Calculated properties

1. uncovered (110) face of tungsten, S atom (in C6H13S; bonded to C, and to 3 W of the surface) of reacted HexSH (split into C6H13S (on W) and H (on W)), coverage 0.88 per nm²: PBEsol ΔSCF on r2SCAN+rVV10 geometries (remark: its lab check passed, but had no case like this; other products may be lower) EB(S 2p3/2) (EF = 0, calibrated to one experimental line) 163.02 eV
2. bare Rh(111), S atom (bonded to 3 Rh of the surface) of reacted COS (split into CO (on Rh) and S (on Rh)), coverage 1.01 per nm²: RPBE ΔSCF on r2SCAN+rVV10 geometries (remark: its lab check passed, but had no case like this; other products may be lower) EB(S 2p3/2) (EF = 0, calibrated to one experimental line) 161.66 eV
3. Ir(111) with a quarter monolayer of O adsorbed at fcc hollows in a (2×2) pattern, S atom (bonded to H and C, and to Ir of the surface; donating an H bond to O) of intact adsorbed BuSH, coverage 0.98 per nm²: PBEsol ΔSCF on r2SCAN+rVV10 geometries (remark: its lab check passed, but had no case like this) EB(S 2p3/2) (EF = 0, calibrated to one experimental line) 163.36 eV